DFT results

K3NaS2 [P-4m2] by r²SCAN => magnetic moment per atom 0.00 μB/atom
NaFe2O3 [P-1] by r²SCAN => magnetic moment per atom 0.01 μB/atom
Na₃YMn₂O₆ [P1̄, #2] by r2SCAN+U+rVV10 => magnetic moment per atom 0.00 μB/atom
PrYFe₄ [F4̄3m, #216] by r²SCAN (remark: 4f moments left out) => magnetic moment per atom 1.32 μB/atom
Ti₂TaOs₃Si₃ [Ima2, #46] by PBE => magnetic moment per atom 0.00 μB/atom
TiBeBN [P-3m1] by r²SCAN => magnetic moment per atom 0.00 μB/atom
SrHgSi [C2/m, #12] by r²SCAN => magnetic moment per atom 0.00 μB/atom
YZnSn [P-6m2] by r²SCAN => magnetic moment per atom 0.00 μB/atom